Calculated properties

S₂I₂ (Aea2) / r2SCAN (remark: without LO-TO splitting) / highest zone-center phonon frequency: 498 cm-1
Na₂TiGeO₅ (Ima2) / r2SCAN (remark: without LO-TO splitting) / highest zone-center phonon frequency: 877 cm-1
CaBi2TiO6 (R3) / HSE06 (remark: without LO-TO splitting) / highest zone-center phonon frequency: 682 cm-1
YCd2AuSe4 (P-3m1) / r2SCAN (remark: without LO-TO splitting) / highest zone-center phonon frequency: 245 cm-1
Sc₂CBr₂ (R3̄m) / r2SCAN+rVV10 (remark: without LO-TO splitting) / highest zone-center phonon frequency: 575 cm-1
TlLuSi₂O₇ (C2) / r2SCAN (remark: without LO-TO splitting) / highest zone-center phonon frequency: 1109 cm-1
copper gallium chloride CuGaCl₄ (P4̄2c) / r2SCAN (remark: without LO-TO splitting) / highest zone-center phonon frequency: 384 cm-1
LaPS4 (I41/acd) / r2SCAN+rVV10 (remark: without LO-TO splitting) / highest zone-center phonon frequency: 589 cm-1
Na₃Li₃Al₂F₁₂ garnet / r2SCAN (remark: without LO-TO splitting) / highest zone-center phonon frequency: 676 cm-1
YSeCl (P2₁/m) / r2SCAN+D4 (remark: without LO-TO splitting) / highest zone-center phonon frequency: 243 cm-1
HgSiO2 (Fd-3m) / r2SCAN (remark: without LO-TO splitting) / highest zone-center phonon frequency: 1087 cm-1
NbO(PO4) (Cc) / r2SCAN (remark: without LO-TO splitting) / highest zone-center phonon frequency: 1157 cm-1
potassium palladium sulfide K₂PdS₂ (Immm) / r2SCAN+rVV10 (remark: without LO-TO splitting) / highest zone-center phonon frequency: 327 cm-1
KNaSe₂S (P2₁) / r2SCAN+rVV10 (remark: without LO-TO splitting) / highest zone-center phonon frequency: 357 cm-1
RbAgAu2Te2 (C2/m) / r2SCAN+rVV10 (remark: without LO-TO splitting) / highest zone-center phonon frequency: 212 cm-1
cesium hafnium phosphide Cs₂HfP₂ (Ibam) / r2SCAN+rVV10 (remark: without LO-TO splitting) / highest zone-center phonon frequency: 350 cm-1
Sr3As11P3 (P1) / r2SCAN+rVV10 (remark: without LO-TO splitting) / highest zone-center phonon frequency: 368 cm-1
tantalum pentoxide (I4₁/amd) / r2SCAN (remark: without LO-TO splitting) / highest zone-center phonon frequency: 997 cm-1
actinium oxyiodide (P4/nmm) / r2SCAN+D4 (remark: without LO-TO splitting) / highest zone-center phonon frequency: 436 cm-1
BiH₃F₆ (R3) / HSE06 (remark: without LO-TO splitting) / highest zone-center phonon frequency: 2813 cm-1
Y₂CI₂ (R3̄m) / r2SCAN+rVV10 (remark: without LO-TO splitting) / highest zone-center phonon frequency: 476 cm-1
La2BeO4 (Pnma) / r2SCAN (remark: without LO-TO splitting) / highest zone-center phonon frequency: 759 cm-1
BeCN₂ (Pc) / r2SCAN (remark: without LO-TO splitting) / highest zone-center phonon frequency: 1569 cm-1
thallium lutetium zirconium fluoride TlLuZrF₁₀ (P2₁) / r2SCAN (remark: without LO-TO splitting) / highest zone-center phonon frequency: 603 cm-1